DFT results

formula  symmetry  method  average on-site IFC (Sr) [N/m]  average on-site IFC (Ru) [N/m]  average on-site IFC (O) [N/m]
SrRu2O8 (strontium ruthenium oxide)  R-3  r²SCAN  74  908  232